Simulation summary

Calculations on In2GaN3 (I-4m2) with HSEsol yield a calculated direct gap Eg,dir of 0.970 eV.
With PET-OMAD-S (machine-learned potential), we obtain for infinite-layer SrCuO2 (P4/mmm) (-0.8% biaxial strain in the (001) plane) a V/N of 12.8 Å³ per atom.
Calculations on Zn3Ti2Hf (#123) with HSE06 hybrid DFT yield a V/N of 16.2 Å³ per atom.
With BEEF-vdW, we obtain for Sc2CO (#166) a V/N of 13.8 Å³ per atom.
With r2SCAN+rVV10, we obtain for Sn2H3Br (#63) a V/N of 18.1 Å³ per atom.
Calculations on Zn2AgCu (#225) with HSE06 hybrid DFT yield a near-Fermi-level density of states (DOS, window half-width ≈ 0.2 eV) of 0.215 states/eV per atom, a mean Fermi speed of 15.98 10⁵ m/s, an isotropic shear modulus μ (Hill approximation) of 28.84 GPa, a Young's modulus E in the Hill approximation of 78.99 GPa, a C11 of 110.5 GPa and a C12 of 96.01 GPa.
Calculations on PbGeCl2I2 (#2) (lattice parameters set to SnPbCl2I2 values) with r2SCAN+rVV10 (remark: without LO-TO splitting) yield a highest Γ-point phonon frequency of 286 cm^-1.
With r2SCAN+rVV10, we obtain for CuNiRu2 (#166) a near-Fermi-level density of states (DOS, window half-width ≈ 0.2 eV) of 1.185 states/eV per atom and a mean Fermi speed of 3.367 10⁵ m/s.
Calculations on indium antimonide (-2% axial strain in the [110] direction) with r2SCAN meta-GGA yield a D_calc of 5.626 g/cm³, a mean nearest-neighbour (NN) spacing of 2.825 Å, a shortest In–X distance (X in the first shell) of 2.825 Å, a maximum distance from In to its first-shell neighbors of 2.837 Å and a mean transverse normal strain of 0.577 %. Measurements on unstrained InSb (F-43m) find a density of 5.775 g/cm³ (298 K).
With AK13, we obtain for SbScS2Te (#8) a hole effective mass (harmonic mean over directions) of 0.511 m0.
With AM05, we obtain for Ba4SrN2S2 (C2/m) (remark: doubtful: it includes the strain energy of another functional's geometry) a mixing energy relative to Sr5N2S2 and Ba5N2S2 in the C2/m structure of 6.361 meV per atom.
Calculations on Al2CoRu (#225) with r2SCAN meta-GGA yield a V/N of 12.3 Å³ per atom.
With DFT (PBEsol), we obtain for MgZn4Te5 (I-4m2) a formation enthalpy of -0.48 eV/atom.
With r2SCAN meta-GGA, we obtain for Rh3ScB2 (#191) ([0001]–[1-100] shear strain: +3%) a mean nearest-neighbour (NN) spacing of 2.292 Å, a shortest Rh–X distance (X in the first shell) of 2.136 Å and a maximum distance from Rh to its first-shell neighbors of 2.201 Å.
With vdW-DF2, we obtain for BiMgSbF8 (#8) a hole effective mass (harmonic mean over directions) of 2.382 m0.
Calculations on CsHF (#12) with DFT (PBEsol) yield a lattice parameter a of 5.834 Å, a b-axis lattice constant of 5.834 Å, a D_calc of 3.758 g/cm³ and an angle between the a and c axes of the conventional cell of 109.4 deg.